Simulation summary

Compound	Symmetry	Case	Functional	Remark	Isotropic ⁶⁹Ga hyperfine coupling a [MHz]	Axial ⁶⁹Ga hyperfine coupling b (A∥ = a + 2b) [MHz]
GaN	-	(Al_Ga–Fe_Ga) defect complex, charge 0, spin 5/2, about C1 symmetry, nucleus: Ga with 4 N at 1.94 to 1.95 Å, 3.18 Å from the atom with the most spin, the lower in isotropic coupling's size of 2 such	PBEsol on HSE06 geometries	the isotropic part lacks core polarization	9.63	1.25
β-Ga2O3	C2/m	S on O's site, charge +3, spin 1/2, on the O site with 3 Ga at a mean 1.91 Å, about C1 symmetry, nucleus: Ga with 5 O at 1.89 to 2.03 Å and 1 S at 2.51 Å, 2.51 Å from the atom with the most spin	PBEsol on HSE06 geometries	this charge is never the stable one; the isotropic part lacks core polarization	-21.1	4.00